MoRu [C2, no. 5] was studied in GGA-PBEsol, where its calculated band gap equals 0.00 eV. Experimentally, Mo0.5Ru0.5 (alloy) has a band gap of 0 eV (a metal, no gap).
Within rev-vdW-DF2, I substituting for Te in W3MoSe6Te2 [Pmm2] (1 in 4) is found to have a substitution energy of 0.74 eV.
Within N12-SX, the (010) face of ordered Cd₀.₂₅Zn₀.₇₅S₀.₇₅Se₀.₂₅ [Cm, no. 8] (5.9-Å-thick slab) is found to have an ionization energy of 6.58 eV.
The (110) surface of TaCu2Al [P4/mmm] (8.1 Å film) was studied in HSE (remark: doubtful: it includes the strain energy of another functional's geometry), where its surface energy equals 1.91 J/m2.
Within WC, the neutral Cuᵢ defect in BaNb₂O₆ [C2/m, no. 12] (supercell size: 27 atoms) (remark: doubtful) is found to have a net spin moment of the cell of 0.000 μB and a largest spin moment on one atom of 0.000 μB.
Within SG4, the Ga_Cr defect in A15 Cr₃Ge (1 of 24 replaced) is found to have a density of states within about 0.4 eV of the Fermi level of 0.796 states/eV per atom.
Zr₂Sn₃S₃Se₇ [Cm, no. 8] was studied in DFT-LDA, where its calculated gap between filled and empty levels equals 0.000 eV.
Within GGA-PBEsol, the neutral Cu_Ga defect (site 3 of 3) in Sr₂IrCu₃Ga₄ [P4̄m2, no. 115] (30-atom supercell, referenced to the pure elements) is found to have a formation energy of 1.30 eV.
Mg substituting for Nb (5-fold site) in gamma-Nb4N3 [I4/mmm] (25% Mg) was studied in HISS, where its density of states within about 0.4 eV of the Fermi level equals 0.131 states/eV per atom.
Within mBEEF, the (112̄0) face of YAgSe₂ [P3̄m1, no. 164] (8.0-Å-thick slab) (remark: doubtful: it includes the strain energy of another functional's geometry) is found to have a surface energy of 0.45 J/m2.
A 2D sheet of ordered In₀.₈₇₅Ga₀.₁₂₅Se [Cm, no. 8] (1 layer thick) was studied in N12 (remark: doubtful: it includes the strain energy of another functional's geometry), where its formation energy equals -0.46 eV/atom.
Cd substituting for Nb (3-fold site) in Nb4AlC3 [P63/mmc] (4.17% Cd) was studied in GGA-PBEsol, where its density of states within about 0.4 eV of the Fermi level equals 0.292 states/eV per atom.